Calculated properties

Within r2SCAN meta-GGA, monoclinic NaO (space group C2/m) is found to have an average distance from the Na site to its 5 nearest neighbors of 2.321 Å.